Formula & Case & Functional & Remark & Decadic logarithm of the rate per molecule (s⁻¹) at T = 200 °C with 100 Pa of the co-reactant & Decadic logarithm of the rate per molecule (s⁻¹) at T = 300 °C with 100 Pa of the co-reactant & Decadic logarithm of the rate per molecule (s⁻¹) at T = 400 °C with 100 Pa of the co-reactant \\
\hline
gas-phase reaction Fe(acac)2 + H2O → Fe(OH)(acac) + Hacac & acac: acetylacetonato & transition-state theory on ωB97M(2)//ωB97M-V & not checked against measurements; the saddle lies below the separated products; the barrier from the reactants' complex may be much higher & -1.2 & 0.8 & 1.1 \\
gas-phase reaction TeBr2 + H2O → TeBr(OH) + HBr & - & transition-state theory on ωB97M(2)//PBE0-D3(BJ) & not checked against measurements; the barrier from the reactants' complex may be much higher & -5.5 & -4.1 & -3.1 \\
the gas-phase reaction Mo(acac)3 + H2 → MoH(acac)2 + Hacac & acac: acetylacetonato & transition-state theory on PBE0-D3(BJ) & not checked against measurements; the saddle lies below the separated products; oxidative addition wasn't searched & -9.1 & -6.8 & -5.1 \\
gas-phase reaction GaMe2Cl + HF → GaMeFCl + CH4 & - & transition-state theory on CCSD(T)//PBE0-D3(BJ) & not checked against measurements; the barrier from the reactants' complex may be much higher & -2.1 & -1.2 & -0.6 \\
gas-phase reaction MoCp(allyl)(CO)2 + NH3 → Mo(allyl)(NH2)(CO)2 + CpH & - & transition-state theory on PBE0-D3(BJ) & not checked against measurements; the saddle lies below the separated products; the barrier from the reactants' complex may be much higher & -19.2 & -15.4 & -12.7 \\
gas-phase reaction Pt(MeCp)Me3 + SiH4 → Pt(MeCp)HMe2 + SiH3Me & - & transition-state theory on ωB97M(2)//PBE0-D3(BJ) & not checked against measurements; oxidative addition wasn't searched & -18.4 & -14.9 & -12.4 \\
gas-phase reaction Bi(OMe)3 + NH3 → Bi(NH2)(OMe)2 + MeOH & - & transition-state theory on ωB97M(2)//PBE0-D3(BJ) & not checked against measurements; the barrier from the reactants' complex may be much higher & -2.0 & -1.2 & -0.7 \\
the gas-phase reaction InH3 + H2S → InH2(SH) + H2 & - & transition-state theory on r2SCAN-D4//PBE0-D3(BJ) & not checked against measurements; the barrier from the reactants' complex may be much higher & 2.6 & 2.8 & 3.0 \\
gas-phase reaction WCp2H2 + NH3 → WCpH2(NH2) + CpH & - & transition-state theory on CCSD(T)//PBE0-D3(BJ) & not checked against measurements; the saddle lies below the separated products; the barrier from the reactants' complex may be much higher & -19.1 & -15.3 & -12.7 \\
gas-phase reaction Al(iBu)3 + NH3 → Al(iBu)2(NH2) + isobutane & - & transition-state theory on CCSD(T)//PBE0-D3(BJ) & not checked against measurements; the barrier from the reactants' complex may be much higher & -0.1 & 0.4 & 0.8 \\
gas-phase reaction Ge(iPr-amd)2 + H2O → Ge(OH)(iPr-amd) + HiPr-amd & iPr-amd: N,N'-diisopropylacetamidinato & transition-state theory on ωB97M-V//PBE0-D3(BJ) & not checked against measurements; the reactants first form a complex; the barrier from the reactants' complex may be much higher & 1.9 & 2.0 & 2.0 \\
gas-phase reaction Rh(allyl)(chd) + NH3 → Rh(NH2)(chd) + propene & chd: 1,3-cyclohexadiene & transition-state theory on ωB97M(2)//PBE0-D3(BJ) & not checked against measurements; the saddle lies below the separated products; the barrier from the reactants' complex may be much higher & -7.1 & -5.4 & -4.2 \\